Simulation summary

Within HSE06+D3(BJ), InN is found to have a calculated band gap of 0.71 eV. Measurements on InN (P63mc) find a band gap of 0.69 eV (wurtzite, 0 K).